{"formula": "CaSnO3", "sg": "R-3", "case": "self-trapped electron", "xc": "DFT-r2SCAN", "remark": "no self-trapped carrier was found", "E_ST [eV]": 0.00}
{"formula": "InBr3", "sg": "R-3", "case": "self-trapped hole", "xc": "r²SCAN+rVV10", "E_ST [eV]": 0.57, "energy level above the valence band maximum [eV]": 1.89, "structural distortion energy ΔE_dist [eV]": 1.32}
{"formula": "ThSrBr6", "sg": "Pmma", "case": "self-trapped hole (STH)", "xc": "r²SCAN+rVV10", "E_ST [eV]": 0.47, "energy level above the valence band maximum [eV]": 1.04, "structural distortion energy ΔE_dist [eV]": 0.57, "hopping barrier [eV]": 0.14}
{"formula": "BaMg3C4O12", "sg": "R32", "case": "self-localized electron", "xc": "DFT-r2SCAN", "E_ST [eV]": 1.82, "energy level below the conduction band minimum [eV]": 4.39, "structural distortion energy ΔE_dist [eV]": 2.57, "hopping barrier [eV]": 0.91}
{"formula": "ZrHf7O16", "sg": "P1", "case": "self-trapped hole (STH)", "xc": "DFT-r2SCAN", "E_ST [eV]": 0.54, "energy level above the valence band maximum [eV]": 1.60, "structural distortion energy ΔE_dist [eV]": 1.06}
{"formula": "Tc3Se4I", "sg": "P21/c", "case": "self-trapped hole (STH)", "xc": "r²SCAN+rVV10", "remark": "no self-trapped carrier was found", "E_ST [eV]": 0.00}
{"formula": "ScAsS3", "sg": "Pnma", "case": "self-trapped hole", "xc": "r²SCAN+rVV10", "remark": "no self-trapped carrier was found", "E_ST [eV]": 0.00}
{"formula": "TlCuThSe3", "sg": "Cmcm", "case": "self-trapped electron", "xc": "r²SCAN+rVV10", "E_ST [eV]": 0.03, "energy level below the conduction band minimum [eV]": 0.33, "structural distortion energy ΔE_dist [eV]": 0.30}
{"formula": "CaSc2S4", "sg": "Pnma", "case": "self-trapped hole", "xc": "DFT-r2SCAN", "remark": "no self-trapped carrier was found", "E_ST [eV]": 0.00}
{"formula": "NaBS2", "sg": "R-3c", "case": "self-trapped hole (STH)", "xc": "DFT-r2SCAN", "E_ST [eV]": 0.07, "energy level above the valence band maximum [eV]": 0.62, "structural distortion energy ΔE_dist [eV]": 0.55}
{"formula": "SrPTe3", "sg": "P21/c", "case": "self-trapped hole (STH)", "xc": "r²SCAN+rVV10", "remark": "no self-trapped carrier was found", "E_ST [eV]": 0.00}
{"formula": "chalcopyrite MgGeP2", "case": "self-trapped hole (STH)", "xc": "DFT-r2SCAN", "remark": "no self-trapped carrier was found", "E_ST [eV]": 0.00}
{"formula": "AlCuS2", "sg": "P-4m2", "case": "self-localized electron", "xc": "DFT-r2SCAN", "remark": "no self-trapped carrier was found", "E_ST [eV]": 0.00}
{"formula": "Sr2MgBiSb", "sg": "Cmc21", "case": "self-trapped hole", "xc": "r²SCAN+rVV10", "remark": "no self-trapped carrier was found", "E_ST [eV]": 0.00}
{"formula": "Zn4B6O13", "sg": "I-43m", "case": "self-localized electron", "xc": "DFT-r2SCAN", "remark": "no self-trapped carrier was found", "E_ST [eV]": 0.00}
{"formula": "Mg2Al2Se5", "sg": "P-3m1", "case": "self-trapped electron", "xc": "r²SCAN+rVV10", "remark": "no self-trapped carrier was found", "E_ST [eV]": 0.00}
{"formula": "Cu2ScInO4", "sg": "P-3m1", "case": "self-trapped electron", "xc": "DFT-r2SCAN", "remark": "no self-trapped carrier was found", "E_ST [eV]": 0.00}
{"formula": "LaSeF", "sg": "P63/mmc", "case": "self-trapped hole (STH)", "xc": "DFT-r2SCAN", "remark": "no self-trapped carrier was found", "E_ST [eV]": 0.00}
{"formula": "IrPS", "sg": "P213", "case": "self-trapped electron", "xc": "DFT-r2SCAN", "remark": "no self-trapped carrier was found", "E_ST [eV]": 0.00}
{"formula": "Lu2Si2O7", "sg": "C2/m", "case": "self-trapped hole", "xc": "DFT-r2SCAN", "E_ST [eV]": 0.83, "energy level above the valence band maximum [eV]": 2.30, "structural distortion energy ΔE_dist [eV]": 1.47}
{"formula": "PrOBr", "sg": "P4/nmm", "case": "self-trapped hole (STH)", "xc": "r²SCAN+rVV10", "E_ST [eV]": 0.19, "energy level above the valence band maximum [eV]": 1.04, "structural distortion energy ΔE_dist [eV]": 0.85}
{"formula": "C7H7NO6Sr", "sg": "P-1", "case": "self-localized electron", "xc": "r²SCAN+rVV10", "remark": "the carrier may be free", "E_ST [eV]": 0.44, "energy level below the conduction band minimum [eV]": 1.04, "structural distortion energy ΔE_dist [eV]": 0.60}
{"formula": "BeCdSn2As4", "sg": "I-4", "case": "self-trapped electron", "xc": "r²SCAN+rVV10", "remark": "no self-trapped carrier was found", "E_ST [eV]": 0.00}
{"formula": "BaSi4O9", "sg": "P-6c2", "case": "self-trapped hole", "xc": "DFT-r2SCAN", "E_ST [eV]": 0.69, "energy level above the valence band maximum [eV]": 1.95, "structural distortion energy ΔE_dist [eV]": 1.26, "hopping barrier [eV]": 0.06}